Relaxed structures from a DFT study of S at the Σ5 (310)[001] symmetric tilt grain boundary in fcc Au

They can include metastable forms and reference structures, such as a clean host or a free molecule. Learned potentials proposed many of the starting structures, and made any amorphous part.

A periodic cell (Au73S), relaxed in r2SCAN with the first 13 atoms held:
74
Lattice="4.1245 6.5214 0 -4.1245 6.5214 0 0 0 24.7819" pbc="T T T"
Au 1.026 4.708 0.21
Au -3.099 6.746 0.444
Au -0.873 2.308 0.667
Au -1.187 8.827 0.663
Au 1.033 7.198 1.321
Au -1.129 5.269 1.932
Au 3.186 5.262 1.931
Au -1.05 7.106 22.863
Au 3.113 7.107 22.861
Au 1.032 2.493 23.344
Au 1.032 8.75 23.654
Au -1.59 4.627 24.039
Au -0.486 11.145 24.031
Au 1.027 9.79 2.432
Au 1.029 3.204 2.599
Au -1.065 7.804 3.263
Au 3.106 7.8 3.265
Au -3.103 5.867 3.845
Au 1.015 5.852 3.87
Au -1.066 3.895 4.494
Au -1.021 10.423 4.501
Au 1.013 1.945 5.189
Au 1.005 8.481 5.174
Au -1.057 6.504 5.834
Au 3.062 6.503 5.834
Au 1.007 4.564 6.461
Au 1.014 11.078 6.486
Au -1.069 2.616 7.111
Au -1.063 9.145 7.13
Au -3.118 7.168 7.785
Au 0.96 7.185 7.798
Au -1.05 5.2 8.434
Au 3.059 5.225 8.418
Au 1.006 3.302 9.094
Au 0.975 9.744 9.168
Au 3.022 7.819 9.618
Au -1.095 7.809 9.738
Au -3.061 5.774 10.428
Au 0.867 5.86 10.497
Au -1.066 10.565 11.009
Au -1.058 3.922 11.091
Au 0.798 1.742 11.527
S 2.029 7.398 12
Au -0.763 8.25 12.479
Au 1.037 10.497 12.924
Au 1.045 4.063 13.005
Au 3.235 5.912 13.53
Au -1.072 5.797 13.63
Au -3.033 7.848 14.275
Au 1.097 7.853 14.426
Au -0.985 3.259 14.867
Au -1.02 9.851 14.906
Au -3.099 5.235 15.593
Au 1.062 5.256 15.605
Au 3.163 7.222 16.243
Au -1.024 7.203 16.252
Au 1.056 2.651 16.903
Au 1.061 9.179 16.902
Au -1.013 4.601 17.545
Au -1.028 11.125 17.552
Au -3.073 6.541 18.21
Au 1.055 6.57 18.195
Au -1.023 1.997 18.881
Au -1.004 8.513 18.869
Au 1.036 3.947 19.532
Au 1.041 10.423 19.471
Au 3.039 5.908 20.144
Au -0.952 5.906 20.156
Au -3.08 7.902 20.751
Au 1.037 7.855 20.899
Au -0.994 9.794 21.547
Au -1.056 3.277 21.558
Au -3.09 5.326 21.865
Au 1.042 5.227 22.22

A periodic cell (Au73S), relaxed in r2SCAN with the first 13 atoms held:
74
Lattice="4.1245 6.5214 0 -4.1245 6.5214 0 0 0 24.7819" pbc="T T T"
Au 1.026 4.708 0.21
Au -3.099 6.746 0.444
Au -0.873 2.308 0.667
Au -1.187 8.827 0.663
Au 1.033 7.198 1.321
Au -1.129 5.269 1.932
Au 3.186 5.262 1.931
Au -1.05 7.106 22.863
Au 3.113 7.107 22.861
Au 1.032 2.493 23.344
Au 1.032 8.75 23.654
Au -1.59 4.627 24.039
Au -0.486 11.145 24.031
Au 1.036 9.786 2.44
Au 1.036 3.211 2.596
Au -1.037 7.806 3.263
Au 3.125 7.805 3.266
Au -3.085 5.868 3.847
Au 1.046 5.856 3.869
Au -1.039 3.901 4.497
Au -1 10.422 4.5
Au 1.059 1.949 5.182
Au 1.05 8.484 5.188
Au -1.001 6.509 5.837
Au 3.123 6.506 5.833
Au 1.048 4.565 6.472
Au 1.057 11.089 6.475
Au -0.987 2.623 7.112
Au -1 9.15 7.132
Au -3.026 7.188 7.802
Au 1.063 7.173 7.785
Au -1.013 5.203 8.44
Au 3.13 5.23 8.417
Au 1.061 9.826 9.109
Au 1.09 3.237 9.157
Au 3.161 7.827 9.623
Au -0.958 7.817 9.733
Au 1.005 5.78 10.428
Au -2.931 5.872 10.501
Au -0.993 10.572 11.008
Au -1.008 3.935 11.096
Au 1.265 8.261 11.542
S 0.039 0.909 11.994
Au -1.308 8.253 12.47
Au 1.024 3.997 12.919
Au 1.007 10.593 13.01
Au 2.961 5.926 13.523
Au -1.005 5.805 13.634
Au 0.955 7.85 14.28
Au -3.155 7.86 14.434
Au -1.075 3.265 14.862
Au -1.058 9.862 14.901
Au 1.029 5.237 15.583
Au -3.127 5.262 15.618
Au 3.029 7.226 16.235
Au -1.055 7.21 16.264
Au 0.996 2.661 16.934
Au 1.001 9.179 16.87
Au -1.036 4.606 17.549
Au -1.057 11.13 17.55
Au -3.122 6.551 18.211
Au 1.007 6.569 18.196
Au -1.071 1.998 18.878
Au -1.032 8.52 18.872
Au 1.018 3.95 19.537
Au 1.022 10.425 19.464
Au 3.016 5.908 20.143
Au -0.98 5.915 20.157
Au -3.106 7.904 20.749
Au 1.023 7.858 20.904
Au -1.006 9.795 21.547
Au -1.067 3.28 21.559
Au -3.103 5.327 21.866
Au 1.033 5.225 22.214

A periodic cell (Au73S), relaxed in r2SCAN with the first 13 atoms held:
74
Lattice="4.1245 6.5214 0 -4.1245 6.5214 0 0 0 24.7819" pbc="T T T"
Au 1.026 4.708 0.21
Au -3.099 6.746 0.444
Au -0.873 2.308 0.667
Au -1.187 8.827 0.663
Au 1.033 7.198 1.321
Au -1.129 5.269 1.932
Au 3.186 5.262 1.931
Au -1.05 7.106 22.863
Au 3.113 7.107 22.861
Au 1.032 2.493 23.344
Au 1.032 8.75 23.654
Au -1.59 4.627 24.039
Au -0.486 11.145 24.031
Au 1.03 9.778 2.419
Au 1.039 3.181 2.586
Au -1.05 7.765 3.245
Au 3.121 7.769 3.257
Au -3.099 5.809 3.859
Au 1.049 5.8 3.868
Au -1.044 3.854 4.46
Au -1.007 10.371 4.502
Au 1.015 8.419 5.146
Au 1.067 1.881 5.158
Au -1.018 6.41 5.802
Au 3.103 6.434 5.823
Au 1.042 4.456 6.479
Au 1.046 10.975 6.502
Au -1.018 2.54 7.007
Au -1.016 9.012 7.15
Au 0.993 7.048 7.728
Au -3.027 7.057 7.73
Au -1.008 5.05 8.435
Au 3.102 5.012 8.392
Au 1.093 3.109 9.172
Au 1.005 9.631 9.182
Au 3.1 7.674 9.428
Au -0.997 7.67 9.821
Au -3.087 5.811 10.347
Au 1.08 5.763 10.371
Au -1.032 4.08 11.096
Au 0.488 1.729 11.627
Au 1.593 8.211 11.638
S -0.927 11.3 11.602
Au -1.03 8.67 12.437
Au 0.951 4.152 13.074
Au 1.133 10.643 13.107
Au -1.034 6.102 13.51
Au 3.077 6.317 13.512
Au -3.066 8.015 14.343
Au 0.994 8.013 14.351
Au -1.018 3.466 14.939
Au -1.039 10.005 15.001
Au -3.1 5.42 15.608
Au 1.038 5.42 15.602
Au 3.096 7.353 16.195
Au -1.037 7.33 16.287
Au 1.018 2.791 16.933
Au 1.042 9.312 16.901
Au -1.02 4.722 17.579
Au -1.042 11.253 17.573
Au -3.097 6.656 18.209
Au 1.035 6.685 18.213
Au -1.04 2.083 18.853
Au -1.021 8.619 18.882
Au 1.034 10.504 19.482
Au 1.032 4.03 19.566
Au -0.965 5.977 20.168
Au 3.034 5.981 20.15
Au -3.099 7.954 20.745
Au 1.034 7.918 20.901
Au -1.059 3.307 21.558
Au -1.001 9.828 21.559
Au -3.096 5.368 21.878
Au 1.037 5.253 22.231

A periodic cell (Au73S), relaxed in r2SCAN with the first 13 atoms held:
74
Lattice="4.1245 6.5214 0 -4.1245 6.5214 0 0 0 24.7819" pbc="T T T"
Au 1.026 4.708 0.21
Au -3.099 6.746 0.444
Au -0.873 2.308 0.667
Au -1.187 8.827 0.663
Au 1.033 7.198 1.321
Au -1.129 5.269 1.932
Au 3.186 5.262 1.931
Au -1.05 7.106 22.863
Au 3.113 7.107 22.861
Au 1.032 2.493 23.344
Au 1.032 8.75 23.654
Au -1.59 4.627 24.039
Au -0.486 11.145 24.031
Au 1.035 9.791 2.438
Au 1.035 3.221 2.597
Au -1.046 7.824 3.261
Au 3.116 7.825 3.261
Au -3.09 5.899 3.837
Au 1.031 5.877 3.87
Au -1.047 3.939 4.484
Au -1.009 10.466 4.491
Au 1.043 1.994 5.185
Au 1.033 8.529 5.177
Au -1.023 6.576 5.842
Au 3.096 6.575 5.814
Au 1.016 4.633 6.456
Au 1.06 11.154 6.463
Au -1.022 2.695 7.116
Au -1.024 9.227 7.102
Au -3.099 7.263 7.795
Au 1.054 7.266 7.801
Au -1.025 5.304 8.45
Au 3.103 5.325 8.363
Au 1.029 3.378 9.065
Au 1.054 9.897 9.081
Au -1.022 7.924 9.695
Au 3.108 7.949 9.734
Au -3.005 5.993 10.413
Au 0.964 5.994 10.412
Au -1.024 10.598 10.905
Au -1.014 4.095 11.181
Au 0.994 2.091 11.631
Au 1.115 8.614 11.638
Au 3.106 6.605 12.272
Au 1.192 4.647 12.943
Au 0.883 11.167 12.944
S -1.004 8.362 13.009
Au -1.03 6.096 13.794
Au 0.557 1.154 14.289
Au 1.53 7.665 14.298
Au -1.026 3.437 14.486
Au -1.031 9.922 14.91
Au -3.062 5.215 15.686
Au 1.01 5.218 15.678
Au 3.111 7.079 16.448
Au -1.03 7.216 16.373
Au 0.983 2.56 16.77
Au 1.092 9.083 16.75
Au -1.039 10.961 17.531
Au -1.017 4.482 17.56
Au -3.067 6.487 18.279
Au 1.017 6.521 18.257
Au -1.037 1.957 18.924
Au -1.02 8.47 18.911
Au 1.031 10.354 19.446
Au 1.033 3.882 19.516
Au 3.032 5.832 20.124
Au -0.96 5.844 20.172
Au -3.094 7.862 20.784
Au 1.037 7.811 20.915
Au -0.996 9.77 21.548
Au -1.068 3.252 21.571
Au -3.103 5.29 21.86
Au 1.039 5.214 22.227

A periodic cell (Au73S), relaxed in r2SCAN with the first 13 atoms held:
74
Lattice="4.1245 6.5214 0 -4.1245 6.5214 0 0 0 24.7819" pbc="T T T"
Au 1.026 4.708 0.21
Au -3.099 6.746 0.444
Au -0.873 2.308 0.667
Au -1.187 8.827 0.663
Au 1.033 7.198 1.321
Au -1.129 5.269 1.932
Au 3.186 5.262 1.931
Au -1.05 7.106 22.863
Au 3.113 7.107 22.861
Au 1.032 2.493 23.344
Au 1.032 8.75 23.654
Au -1.59 4.627 24.039
Au -0.486 11.145 24.031
Au 1.034 9.778 2.427
Au 1.034 3.183 2.589
Au -1.045 7.78 3.26
Au 3.118 7.774 3.261
Au -3.09 5.826 3.849
Au 1.036 5.811 3.862
Au -1.047 3.85 4.49
Au -1.004 10.377 4.478
Au 1.033 1.888 5.175
Au 1.043 8.419 5.176
Au -1.023 6.445 5.81
Au 3.098 6.44 5.826
Au 1.035 4.483 6.439
Au 1.043 10.999 6.455
Au -1.02 2.504 7.139
Au -1.025 9.039 7.095
Au -3.088 7.061 7.794
Au 1.046 7.061 7.797
Au -1.022 5.14 8.387
Au 3.103 5.127 8.406
Au 1.064 3.166 9.017
Au 1.022 9.681 9.031
Au -1.018 7.672 9.71
Au 3.108 7.631 9.755
Au -3.031 5.746 10.514
Au 0.997 5.751 10.51
Au -1.013 3.744 10.851
Au -1.022 10.394 10.946
Au 1.084 1.866 11.6
Au 1.02 8.394 11.603
Au 3.113 6.571 12.375
Au -0.994 6.616 12.806
Au -2.602 4.349 12.994
Au 0.605 4.336 12.977
Au -1.002 9.264 13.527
S 3.126 5.026 14.291
Au -3.268 7.875 14.332
Au 1.275 7.888 14.331
Au -0.993 3.36 15.021
Au 0.991 5.359 15.638
Au -3.004 5.354 15.66
Au -1.01 7.372 16.052
Au 3.121 7.34 16.406
Au 0.968 9.253 16.849
Au 1.131 2.726 16.881
Au -0.999 4.684 17.556
Au -1.025 11.187 17.592
Au -3.055 6.631 18.217
Au 1.022 6.662 18.202
Au -1.006 8.579 18.843
Au -1.034 2.075 18.959
Au 1.049 10.489 19.444
Au 1.027 4.004 19.522
Au -0.963 5.95 20.149
Au 3.02 5.973 20.168
Au -3.053 7.936 20.755
Au 1.002 7.907 20.903
Au -1.008 9.839 21.537
Au -1.063 3.296 21.571
Au -3.098 5.342 21.863
Au 1.028 5.24 22.223

A periodic cell (Au73S), relaxed in r2SCAN with the first 13 atoms held:
74
Lattice="4.1245 6.5214 0 -4.1245 6.5214 0 0 0 24.7819" pbc="T T T"
Au 1.026 4.708 0.21
Au -3.099 6.746 0.444
Au -0.873 2.308 0.667
Au -1.187 8.827 0.663
Au 1.033 7.198 1.321
Au -1.129 5.269 1.932
Au 3.186 5.262 1.931
Au -1.05 7.106 22.863
Au 3.113 7.107 22.861
Au 1.032 2.493 23.344
Au 1.032 8.75 23.654
Au -1.59 4.627 24.039
Au -0.486 11.145 24.031
Au 1.027 9.784 2.416
Au 1.038 3.191 2.585
Au -1.055 7.787 3.246
Au 3.123 7.778 3.246
Au -3.094 5.832 3.848
Au 1.034 5.822 3.862
Au -1.045 3.875 4.474
Au -1.015 10.401 4.492
Au 1.039 8.457 5.137
Au 1.033 1.913 5.161
Au -1.026 6.462 5.785
Au 3.099 6.477 5.818
Au 1.035 4.515 6.47
Au 1.032 11.014 6.48
Au -1.026 2.577 7.064
Au -1.033 9.077 7.098
Au -3.017 7.096 7.734
Au 0.961 7.138 7.718
Au -1.036 5.092 8.405
Au 3.1 5.095 8.352
Au 0.974 3.202 9.159
Au 1.065 9.704 9.216
Au 3.102 7.661 9.469
Au -1.078 7.915 9.782
Au 0.952 5.987 10.321
Au -2.975 5.822 10.371
Au -1.086 10.723 10.978
Au 0.515 1.723 11.627
S -0.797 4.901 11.667
Au 1.716 8.367 11.698
Au -0.974 8.481 12.547
Au 0.893 10.703 13.044
Au 1.133 4.069 13.104
Au 3.082 6.238 13.123
Au -1.085 6.037 13.8
Au -3.195 7.937 14.358
Au 1.12 7.932 14.359
Au -1.054 3.393 14.942
Au -1.046 9.93 14.996
Au -3.165 5.34 15.642
Au 1.059 5.349 15.629
Au -1.049 7.277 16.288
Au 3.083 7.275 16.262
Au 1.008 2.719 16.937
Au 1.016 9.239 16.91
Au -1.034 4.66 17.585
Au -1.062 11.177 17.588
Au -3.118 6.6 18.234
Au 1.028 6.629 18.228
Au -1.056 2.05 18.892
Au -1.034 8.558 18.879
Au 1.018 10.461 19.491
Au 1.018 3.986 19.565
Au -0.975 5.945 20.162
Au 3.021 5.932 20.171
Au -3.106 7.929 20.758
Au 1.027 7.885 20.907
Au -1.069 3.294 21.571
Au -1.001 9.806 21.557
Au -3.095 5.35 21.88
Au 1.024 5.239 22.232

A periodic cell (Au73S), relaxed in r2SCAN with the first 13 atoms held:
74
Lattice="4.1245 6.5214 0 -4.1245 6.5214 0 0 0 24.7819" pbc="T T T"
Au 1.026 4.708 0.21
Au -3.099 6.746 0.444
Au -0.873 2.308 0.667
Au -1.187 8.827 0.663
Au 1.033 7.198 1.321
Au -1.129 5.269 1.932
Au 3.186 5.262 1.931
Au -1.05 7.106 22.863
Au 3.113 7.107 22.861
Au 1.032 2.493 23.344
Au 1.032 8.75 23.654
Au -1.59 4.627 24.039
Au -0.486 11.145 24.031
Au 1.026 9.782 2.422
Au 1.039 3.193 2.587
Au -1.053 7.79 3.253
Au 3.122 7.783 3.253
Au -3.095 5.84 3.85
Au 1.036 5.829 3.863
Au -1.05 3.877 4.456
Au -1.011 10.402 4.483
Au 1.031 8.452 5.148
Au 1.038 1.916 5.16
Au -1.026 6.453 5.8
Au 3.095 6.482 5.829
Au 1.034 4.517 6.458
Au 1.038 11.033 6.476
Au -1.026 2.609 7.042
Au -1.024 9.092 7.11
Au -2.995 7.143 7.741
Au 0.941 7.141 7.739
Au 3.096 5.106 8.35
Au -1.027 5.132 8.447
Au 1.036 3.212 9.128
Au 1.041 9.732 9.149
Au 3.095 7.672 9.411
Au -1.019 7.766 9.865
Au 1.041 5.848 10.363
Au -3.097 5.859 10.361
Au -1.024 10.599 11.006
Au -1.035 4.274 11.256
Au 0.565 1.86 11.507
Au 1.518 8.354 11.523
Au -1.027 8.399 12.636
Au 1.142 4.173 13.045
S 3.12 7.016 12.991
Au 0.925 10.68 13.057
Au -1.033 5.884 13.668
Au -3.192 7.871 14.382
Au 1.135 7.859 14.373
Au -1.03 3.4 14.957
Au -1.039 9.906 14.984
Au -3.142 5.298 15.636
Au 1.075 5.297 15.632
Au -1.035 7.245 16.218
Au 3.097 7.243 16.343
Au 1.018 2.689 16.939
Au 1.039 9.212 16.902
Au -1.02 4.639 17.605
Au -1.042 11.159 17.583
Au -3.066 6.59 18.22
Au 1.008 6.618 18.215
Au -1.048 2.05 18.925
Au -1.022 8.547 18.874
Au 1.01 10.454 19.486
Au 1.045 3.981 19.565
Au 3.033 5.941 20.148
Au -0.966 5.928 20.17
Au -3.09 7.918 20.757
Au 1.031 7.87 20.911
Au -1.064 3.292 21.574
Au -0.997 9.801 21.563
Au -3.098 5.345 21.876
Au 1.035 5.236 22.229

A periodic cell (Au73S), relaxed in r2SCAN with the first 13 atoms held:
74
Lattice="4.1245 6.5214 0 -4.1245 6.5214 0 0 0 24.7819" pbc="T T T"
Au 1.026 4.708 0.21
Au -3.099 6.746 0.444
Au -0.873 2.308 0.667
Au -1.187 8.827 0.663
Au 1.033 7.198 1.321
Au -1.129 5.269 1.932
Au 3.186 5.262 1.931
Au -1.05 7.106 22.863
Au 3.113 7.107 22.861
Au 1.032 2.493 23.344
Au 1.032 8.75 23.654
Au -1.59 4.627 24.039
Au -0.486 11.145 24.031
Au 1.031 9.78 2.436
Au 1.039 3.192 2.593
Au -1.044 7.797 3.265
Au 3.122 7.789 3.259
Au -3.094 5.846 3.859
Au 1.043 5.835 3.87
Au -1.038 3.883 4.478
Au -1.008 10.416 4.502
Au 1.038 1.935 5.179
Au 1.046 8.482 5.167
Au -1.017 6.478 5.808
Au 3.101 6.51 5.827
Au 1.01 4.521 6.469
Au 1.077 11.044 6.479
Au -1.029 9.107 7.128
Au -1 2.563 7.182
Au 1.009 7.17 7.744
Au -3.038 7.168 7.773
Au 3.094 5.148 8.299
Au -1.002 5.179 8.458
Au 1.089 9.761 9.095
Au 0.997 3.188 9.171
Au -0.993 7.743 9.763
S 3.049 7.249 9.945
Au 1.041 5.792 10.527
Au -3.074 5.855 10.483
Au -1.002 10.442 10.891
Au -1.049 4.195 11.194
Au 1.464 8.371 11.586
Au 0.291 1.746 11.741
Au -1.15 8.259 12.518
Au 1.153 4.118 12.973
Au 0.875 10.697 12.993
Au 3.057 6.124 13.5
Au -1.036 5.82 13.683
Au 1.02 7.875 14.301
Au -3.151 7.866 14.396
Au -1.061 3.282 14.856
Au -1.052 9.855 14.948
Au -3.131 5.271 15.616
Au 1.036 5.268 15.594
Au -1.046 7.223 16.279
Au 3.058 7.247 16.255
Au 1.017 2.674 16.94
Au 1.01 9.19 16.886
Au -1.034 4.608 17.538
Au -1.053 11.142 17.56
Au -3.114 6.559 18.213
Au 1.02 6.575 18.204
Au -1.06 2.01 18.881
Au -1.024 8.522 18.889
Au 1.016 3.955 19.546
Au 1.026 10.436 19.47
Au -0.975 5.907 20.153
Au 3.019 5.907 20.153
Au -3.103 7.906 20.75
Au 1.027 7.858 20.9
Au -1.071 3.273 21.564
Au -1 9.798 21.551
Au -3.097 5.333 21.869
Au 1.029 5.228 22.22

A periodic cell (Au74S), relaxed in r2SCAN with the first 13 atoms held:
75
Lattice="4.1245 6.5214 0 -4.1245 6.5214 0 0 0 24.7819" pbc="T T T"
Au 1.026 4.708 0.21
Au -3.099 6.746 0.444
Au -0.873 2.308 0.667
Au -1.187 8.827 0.663
Au 1.033 7.198 1.321
Au -1.129 5.269 1.932
Au 3.186 5.262 1.931
Au -1.05 7.106 22.863
Au 3.113 7.107 22.861
Au 1.032 2.493 23.344
Au 1.032 8.75 23.654
Au -1.59 4.627 24.039
Au -0.486 11.145 24.031
Au 1.026 9.795 2.377
Au 1.039 3.207 2.566
Au -1.057 7.8 3.223
Au 3.118 7.806 3.234
Au 1.041 5.85 3.84
Au -3.101 5.869 3.815
Au -1.054 3.913 4.42
Au -1.01 10.429 4.465
Au 1.053 1.951 5.118
Au 1.013 8.494 5.09
Au -1.027 6.491 5.762
Au 3.093 6.524 5.774
Au 1.028 4.567 6.415
Au 1.035 11.084 6.432
Au -1.034 2.676 6.943
Au -1.024 9.129 7.062
Au -3.032 7.168 7.668
Au 0.976 7.175 7.658
Au 3.097 5.183 8.31
Au -1.032 5.193 8.419
Au 1.036 3.275 9.025
Au 1.028 9.8 9.071
Au 3.092 7.873 9.312
Au -1.018 7.843 9.728
Au -2.994 5.885 10.29
Au 0.944 5.879 10.269
Au -1.052 10.347 10.959
Au -1.024 4.209 11.28
Au 0.597 1.871 11.506
Au 1.516 8.371 11.543
S 3.101 6.22 11.659
Au -1.016 8.162 12.59
Au 1.09 3.942 13.175
Au 0.984 10.465 13.175
Au -1.026 5.714 13.76
Au 3.11 5.825 14.005
Au -3.121 7.732 14.346
Au 1.077 7.731 14.354
Au -1.019 3.13 14.981
Au -1.029 9.671 15.07
Au -3.046 5.157 15.765
Au 0.999 5.154 15.751
Au -1.032 7.116 16.336
Au 3.114 7.174 16.418
Au 1.041 2.558 16.997
Au 1.038 9.079 16.962
Au -1.034 11.047 17.632
Au -1.016 4.508 17.651
Au -3.079 6.474 18.315
Au 1.029 6.507 18.284
Au -1.012 8.452 18.923
Au -1.036 1.948 18.968
Au 1.029 10.366 19.528
Au 1.04 3.899 19.6
Au -0.952 5.854 20.216
Au 3.027 5.859 20.193
Au -3.078 7.871 20.796
Au 1.029 7.823 20.934
Au -1.066 3.255 21.591
Au -0.989 9.772 21.577
Au -3.096 5.312 21.888
Au 1.044 5.217 22.253

A slab (Au74S), relaxed in r2SCAN with the first 13 atoms held:
75
Lattice="4.1245 6.5214 0 -4.1245 6.5214 0 0 0 36.54" pbc="T T F"
Au -1.081 7.122 14.094
Au 3.123 7.103 14.099
Au 1.027 2.547 14.554
Au 1.032 8.751 14.861
Au -1.549 4.609 15.233
Au -0.486 11.129 15.25
Au 1.041 4.746 16.232
Au -3.088 6.739 16.375
Au -0.86 2.296 16.656
Au -1.196 8.816 16.657
Au 1.034 7.236 17.334
Au -1.137 5.313 17.918
Au 3.206 5.315 17.925
S 3.122 5.53 5.529
Au -1.025 9.771 6.424
Au -3.071 5.339 6.896
Au 1.048 5.352 6.879
Au -1.014 7.223 7.41
Au 3.122 7.288 7.438
Au 1.019 2.573 8.106
Au 1.094 9.098 8.057
Au -1.003 4.558 8.503
Au -1.028 11.101 8.965
Au -3.05 6.527 9.482
Au 1.015 6.566 9.46
Au -1.021 1.998 9.991
Au -0.998 8.528 10.14
Au 0.968 3.975 10.745
Au 1.13 10.44 10.667
Au -0.97 5.928 11.388
Au 3.008 5.941 11.422
Au -3.112 7.925 11.961
Au 1.031 7.887 12.114
Au -1.056 3.271 12.727
Au -1.006 9.814 12.764
Au -3.097 5.324 13.09
Au 1.014 5.258 13.462
Au 1.033 9.825 18.414
Au 1.035 3.222 18.586
Au -1.048 7.829 19.272
Au 3.112 7.833 19.272
Au -3.089 5.886 19.86
Au 1.031 5.868 19.871
Au -1.047 3.932 20.481
Au -1.012 10.458 20.483
Au 1.036 1.976 21.177
Au 1.029 8.515 21.173
Au -1.026 6.532 21.847
Au 3.091 6.535 21.836
Au 1.021 4.595 22.47
Au 1.044 11.112 22.485
Au -1.027 2.649 23.104
Au -1.034 9.166 23.105
Au -3.085 7.215 23.778
Au 1.026 7.216 23.782
Au 3.096 5.223 24.41
Au -1.031 5.252 24.477
Au 1.014 3.303 25.076
Au 1.052 9.822 25.087
Au 3.094 7.856 25.693
Au -1.03 7.824 25.785
Au -3.087 5.923 26.399
Au 1.025 5.92 26.4
Au -1.032 10.417 27
Au -1.03 4.186 27.154
Au 0.964 2.017 27.586
Au 1.099 8.535 27.591
Au 3.093 6.427 28.269
Au 1.267 4.402 29.139
Au 0.796 10.927 29.136
Au -1.03 8.743 29.481
Au -1.032 2.74 29.601
Au -1.03 5.718 29.765
Au -3.261 7.218 30.048
Au 1.201 7.217 30.053

A slab (Au74S), relaxed in r2SCAN with the first 13 atoms held:
75
Lattice="4.1245 6.5214 0 -4.1245 6.5214 0 0 0 36.54" pbc="T T F"
Au -1.081 7.122 14.094
Au 3.123 7.103 14.099
Au 1.027 2.547 14.554
Au 1.032 8.751 14.861
Au -1.549 4.609 15.233
Au -0.486 11.129 15.25
Au 1.041 4.746 16.232
Au -3.088 6.739 16.375
Au -0.86 2.296 16.656
Au -1.196 8.816 16.657
Au 1.034 7.236 17.334
Au -1.137 5.313 17.918
Au 3.206 5.315 17.925
Au -1.027 9.87 6.516
Au -3.126 5.251 7.003
Au 1.082 5.252 6.983
Au -1.02 7.154 7.408
Au 3.105 7.118 7.491
Au 0.93 2.513 7.98
Au 1.159 9.04 7.958
Au -1.01 4.513 8.66
Au -1.042 11.134 8.95
Au -3.023 6.591 9.479
Au 0.981 6.622 9.468
Au -1.026 2.012 10.055
Au -1.019 8.557 10.118
Au 1.074 10.419 10.668
Au 1.002 3.958 10.756
Au -0.976 5.9 11.367
Au 3.013 5.93 11.408
Au -3.107 7.907 11.98
Au 1.025 7.862 12.123
Au -1.064 3.267 12.744
Au -1.005 9.806 12.767
Au -3.093 5.32 13.091
Au 1.007 5.263 13.466
Au 1.032 9.823 18.421
Au 1.037 3.224 18.586
Au -1.046 7.829 19.271
Au 3.114 7.831 19.271
Au -3.087 5.888 19.858
Au 1.032 5.866 19.87
Au -1.046 3.929 20.479
Au -1.011 10.455 20.486
Au 1.035 1.971 21.179
Au 1.033 8.509 21.174
Au -1.025 6.529 21.841
Au 3.092 6.524 21.836
Au 1.025 4.581 22.464
Au 1.042 11.1 22.479
Au -1.027 2.636 23.108
Au -1.032 9.159 23.11
Au -3.088 7.201 23.781
Au 1.03 7.201 23.784
Au -1.029 5.247 24.449
Au 3.096 5.218 24.421
Au 1.023 3.3 25.082
Au 1.044 9.818 25.091
Au 3.095 7.839 25.698
Au -1.03 7.813 25.754
Au -3.097 5.914 26.408
Au 1.038 5.913 26.409
Au -1.031 10.426 27.022
Au -1.029 4.079 27.056
Au 1.019 1.935 27.587
Au 1.044 8.454 27.592
Au 3.096 6.457 28.425
Au 1.13 4.445 28.951
Au 0.934 10.965 28.95
Au -1.03 9.083 29.549
Au -1.029 2.584 29.562
Au -3.133 7.152 30.083
Au 1.075 7.151 30.085
Au -1.031 5.179 30.391
S -1.028 7.389 31.359

A slab (Au73S), relaxed in r2SCAN with the first 13 atoms held:
74
Lattice="4.1245 6.5214 0 -4.1245 6.5214 0 0 0 36.54" pbc="T T F"
Au -1.081 7.122 14.094
Au 3.123 7.103 14.099
Au 1.027 2.547 14.554
Au 1.032 8.751 14.861
Au -1.549 4.609 15.233
Au -0.486 11.129 15.25
Au 1.041 4.746 16.232
Au -3.088 6.739 16.375
Au -0.86 2.296 16.656
Au -1.196 8.816 16.657
Au 1.034 7.236 17.334
Au -1.137 5.313 17.918
Au 3.206 5.315 17.925
S 2.754 5.648 5.628
Au -0.95 9.999 6.526
Au 0.766 5.375 6.868
Au 3.251 7.152 7.432
Au -1.011 7.416 7.541
Au 0.95 2.688 8.066
Au 1.161 9.143 8.066
Au -1.119 4.648 8.611
Au -0.982 11.173 8.998
Au -3.019 6.564 9.382
Au 1.021 6.563 9.449
Au -0.992 1.982 9.96
Au -1 8.591 10.157
Au 1.149 10.443 10.682
Au 1 3.987 10.793
Au -0.976 5.95 11.372
Au 3.028 5.974 11.422
Au -3.105 7.926 11.955
Au 1.041 7.886 12.103
Au -1.05 3.266 12.729
Au -0.985 9.811 12.78
Au -3.091 5.331 13.09
Au 1.009 5.266 13.463
Au 1.033 9.825 18.415
Au 1.035 3.222 18.588
Au -1.048 7.829 19.273
Au 3.111 7.833 19.274
Au -3.089 5.885 19.86
Au 1.032 5.869 19.873
Au -1.045 3.933 20.482
Au -1.012 10.46 20.485
Au 1.036 1.976 21.179
Au 1.029 8.518 21.173
Au -1.025 6.53 21.848
Au 3.093 6.535 21.838
Au 1.023 4.595 22.473
Au 1.047 11.112 22.489
Au -1.026 2.649 23.105
Au -1.032 9.166 23.107
Au -3.082 7.216 23.78
Au 1.028 7.216 23.781
Au 3.098 5.224 24.412
Au -1.028 5.252 24.481
Au 1.016 3.303 25.079
Au 1.055 9.821 25.091
Au 3.097 7.856 25.695
Au -1.026 7.823 25.788
Au -3.083 5.923 26.402
Au 1.029 5.919 26.4
Au -1.029 10.416 27.002
Au -1.026 4.186 27.159
Au 0.967 2.015 27.589
Au 1.103 8.533 27.594
Au 3.095 6.425 28.27
Au 1.272 4.4 29.144
Au 0.799 10.925 29.139
Au -1.026 8.738 29.481
Au -1.028 2.739 29.605
Au -1.026 5.717 29.765
Au -3.259 7.215 30.051
Au 1.207 7.216 30.059
